Simulation summary

HSE06@PBE run on CdSnO3, (0001) film, about 15 Å thick (on the ordered crystal's own axes) finished: IP = 7.52 eV